Calculated properties

DFT (r2SCAN) run on Y5Ge6 [No. 65] finished: total magnetic moment per atom = 0.00 μ_B/atom
r²SCAN+rVV10 run on ThMg2TlP2N [P4/nmm] finished: total magnetic moment per atom = 0.00 μ_B/atom
DFT (r2SCAN) run on Sc4Hf3N8 [No. 166] finished: total magnetic moment per atom = 0.00 μ_B/atom
DFT (r2SCAN) run on Pt4InSn3 [No. 194] finished: total magnetic moment per atom = 0.00 μ_B/atom
r²SCAN+U run on LiMg7AlV6O15 [No. 1] finished: total magnetic moment per atom = 0.00 μ_B/atom
DFT (r2SCAN) run on Fe7Ga3 [No. 12] finished: total magnetic moment per atom = 1.77 μ_B/atom
DFT (r2SCAN) run on BaHgO2 [No. 166] finished: total magnetic moment per atom = 0.00 μ_B/atom
DFT (LDA) run on SrCa2Be2ZnSi3 [No. 63] finished: total magnetic moment per atom = 0.00 μ_B/atom
DFT (r2SCAN) run on CsTa13GaBi4 [No. 99] finished: total magnetic moment per atom = 0.00 μ_B/atom
HSEsol run on Li2SrCaMgSiN4 [P21/m] finished: total magnetic moment per atom = 0.00 μ_B/atom
r²SCAN+rVV10 run on NaAuSc6I12 [No. 148] finished: total magnetic moment per atom = 0.00 μ_B/atom
r²SCAN+rVV10 run on La3Dy3Cu2Si2S14 [No. 143] (remark: 4f moments left out) finished: total magnetic moment per atom = 0.00 μ_B/atom
r²SCAN+rVV10 run on CsCuZrTe3 [No. 63] finished: total magnetic moment per atom = 0.00 μ_B/atom
r²SCAN+rVV10 run on B7O2N5F2 [No. 4] finished: total magnetic moment per atom = 0.00 μ_B/atom
DFT (r2SCAN) run on LuNb3O6 [No. 189] finished: total magnetic moment per atom = 0.00 μ_B/atom
HSEsol run on PdSc24Te11S24 [No. 47] finished: total magnetic moment per atom = 0.00 μ_B/atom